- Ag3PdBa2 [Fmmm]: r2SCAN width of the hyperbolic region 0.00 eV, average interband dielectric loss factor ε″ over the 800–2500 nm band 15
- orthorhombic NiPr2O4 [Cmce]: r2SCAN+U praseodymium 5d occupation number per atom 1.3, centre of gravity of the occupied Pr 5d states with respect to the top of the valence band -3.56 eV, nickel 3d occupation number per atom 8.2, centre of gravity of the occupied Ni 3d states with respect to the top of the valence band -2.92 eV, oxygen 2p occupation number per atom 5.0, centre of gravity of the occupied O 2p states with respect to the top of the valence band -3.07 eV
- NaLi2PO4 [Pnma]: r2SCAN shear modulus 40.3 GPa, Young's modulus of elasticity 101 GPa, Poisson's ratio (μ) 0.25, ρ 2.62 g/cm^3, bulk modulus 63.5 GPa, universal elastic anisotropy (A_U) 1.1 [experiment: density 2.58 g/cm³ (nalipoite, single crystal)]
- AlFr2Te3O12 [R-3m]: HSE06 theoretical smallest direct gap 0.51 eV
- Al2Ir2CoVTi2 [P-4m2]: r2SCAN distance between the nearest cobalt and aluminum atoms 2.60 Å, distance between the nearest iridium and aluminum atoms 2.60 Å, distance between the nearest titanium and cobalt atoms 2.62 Å, distance between the nearest titanium and iridium atoms 2.62 Å, distance between the nearest titanium and vanadium atoms 2.65 Å
- InAuPdLa [R3m]: r2SCAN imaginary dielectric function ε_2 (interband only) at 0.5 eV 46, imaginary dielectric function ε_2 (interband only) at 0.75 eV 46, imaginary dielectric function ε_2 (interband only) at 1 eV 33, imaginary dielectric function ε_2 (interband only) at 1.25 eV 21, imaginary dielectric function ε_2 (interband only) at 1.5 eV 16, imaginary dielectric function ε_2 (interband only) at 2 eV 7.8
- TlSeS2 [P1]: HSE06 theoretical band gap E_g 1.3 eV
- NpLiK2S4 [P2/m]: r2SCAN shifted to the HSE06 gap theoretical energy difference ΔE (absorption onset minus band gap) 0.21 eV, threshold energy for direct absorption of 10 per micrometer 2.13 eV, linear absorption coefficient (direct transitions, 589 nm) 2.6 per μm, ideal PCE at 0.5 μm absorber thickness (direct transitions only) 21.4 %
- Ba3Se4I2 [C2/c]: r2SCAN+rVV10 single-crystal elastic constant C11 48.3 GPa, single-crystal elastic constant C12 24.8 GPa, single-crystal elastic constant C13 23.0 GPa, single-crystal elastic constant C22 50.6 GPa, single-crystal elastic constant C23 22.0 GPa, single-crystal elastic constant C33 39.4 GPa
- Pt2ZrAl [P63/mmc]: r2SCAN shear modulus 71.3 GPa, Young's modulus of elasticity 190 GPa, Poisson's ratio (μ) 0.33, ρ 12.3 g/cm^3, bulk modulus 192 GPa, universal elastic anisotropy (A_U) 0.15
- TaNpSrO6 [P-31c]: r2SCAN electron DOS mass m_de 12 m_e, N_C (300 K) 1e+21 per cm³, energy separation to the next conduction band of the same spin 0.00 eV, absolute energy difference between the majority- and minority-spin conduction band edges 0.55 eV, hole mass 40 m_e, hole DOS mass m_dh 11 m_e
- MoNa2Cl6 [R-3]: r2SCAN+U+rVV10 hole effective mass in the ab plane 3.2 m_e, m_h* along c 5.0 m_e
- LiAcC2O6 [C2/c]: r2SCAN electron DOS mass m_de 4.6 m_e, N_C (300 K) 2.5e+20 per cm³, energy distance from the lowest conduction band to the next 0.00 eV, hole mass 8.0 m_e, hole DOS mass m_dh 12 m_e, effective valence band density of states (300 K) 1e+21 per cm³
- Sc4GeCSb [Cmcm]: r2SCAN unscreened plasma frequency 2.15 eV, v_F,rms 2.25 ×10⁵ m/s, product of electrical resistivity ρ and carrier mean free path λ 26.1 ×10⁻¹⁶ Ω m², min. plasma freq. 2.00 eV, plasma frequency along the direction where it is highest 2.24 eV, figure of merit ρλ along the optimal transport axis 24.3 ×10⁻¹⁶ Ω m²
- Hf4C2BiP [P-6m2]: r2SCAN unscreened plasma frequency 3.94 eV, v_F,rms 4.82 ×10⁵ m/s, product of electrical resistivity ρ and carrier mean free path λ 16.9 ×10⁻¹⁶ Ω m², min. plasma freq. 1.59 eV, plasma frequency along the direction where it is highest 4.70 eV, figure of merit ρλ along the optimal transport axis 12.2 ×10⁻¹⁶ Ω m²
- ZrMnCuS4 [Imma]: HSE06 theoretical bandgap E_g for a single spin orientation 0.91 eV
- Sc3HfGeSi7 [Pmm2]: r2SCAN N(E_F) with SOC 0.29 per eV per atom
- Ga4Sc3Y [P4/mmm]: r2SCAN volume-specific absorption cross-section σ_abs/V of a small sphere in H₂O (400–700 nm) 12 μm²/μm³, volume-specific absorption cross-section σ_abs/V of a small sphere in H₂O (700–1350 nm) 3.5 μm²/μm³
- stannite HgCu2GeTe4: r2SCAN+rVV10 solar-weighted absorptance of an optically thick sample 62 %, light transmittance τ_v of a 10 nm layer 44 %, width of the hyperbolic region 0.00 eV, average interband dielectric loss factor ε″ over the 800–2500 nm band 9.6
- ZnAuAgY [F-43m]: r2SCAN orbital-resolved DOS at E_F for Y 4d (eV⁻¹ per Y atom) 1.52, orbital-resolved DOS at E_F for Ag 4d (eV⁻¹ per Ag atom) 0.053, orbital-resolved DOS at E_F for Au 5d (eV⁻¹ per Au atom) 0.097, orbital-resolved DOS at E_F for Zn 3d (eV⁻¹ per Zn atom) 0.011
- FeCu2SiSe4 [I-42m]: r2SCAN average volume per atom 21 Å3/atom
- Ag3RhP2O8 [C2/m]: r2SCAN hole eff. mass (b direction) 2.0 m_e, hole effective mass along a 2.1 m_e, effective hole mass along the ab-plane normal 41 m_e
- Ti3W [Fm-3m]: r2SCAN imaginary dielectric function ε_2 (interband only) at 0.5 eV 22, imaginary dielectric function ε_2 (interband only) at 0.75 eV 15, imaginary dielectric function ε_2 (interband only) at 1 eV 32, imaginary dielectric function ε_2 (interband only) at 1.25 eV 29, imaginary dielectric function ε_2 (interband only) at 1.5 eV 20, imaginary dielectric function ε_2 (interband only) at 2 eV 14
- C22H46N6S2 [P-1]: r2SCAN+rVV10 EFG V_zz (S) 21.5 ×10²¹ V/m², quadrupole asymmetry parameter for sulfur 0.53, S quadrupolar coupling constant C_Q (absolute value) 36.1 MHz, highest zero-field quadrupole resonance frequency of the S nuclei 18.9 MHz
- Al6Cu3Fe [P3m1]: r2SCAN d(log moment)/d(log volume) 5.50, bulk modulus 115 GPa
- Au2AgZr [Pmmn]: r2SCAN worst-axis ρ_0λ 18.5 ×10⁻¹⁶ Ω m²
- In4CsI5 [C2/m]: r2SCAN+rVV10 distance between the nearest indium and iodine atoms 3.37 Å, distance between the nearest cesium and iodine atoms 3.73 Å
- NpGaK2O6 [Fm-3m]: HSE06 theoretical smallest direct gap 2.69 eV, theoretical E_gap with SO coupling 2.31 eV, theoretical direct gap E_g,dir with spin-orbit coupling included 2.33 eV
- GaSrCsF6 [P312]: r2SCAN electron DOS mass m_de 0.58 m_e, N_C (300 K) 1.1e+19 per cm³, energy distance from the lowest conduction band to the next 2.36 eV, hole mass 9.7 m_e, hole DOS mass m_dh 6.0 m_e, effective valence band density of states (300 K) 3.7e+20 per cm³
- In2TlRbBr8 [I-4]: HSE06 theoretical band gap E_g 4.0 eV
- Mn5CrTi2B2 [P4/mbm]: r2SCAN electronic density of states at the Fermi level N(E_F) 0.50 per eV per atom
- NpPtBa2O6 [C2/m]: r2SCAN+U total magnetic moment per atom 0.0 μB per atom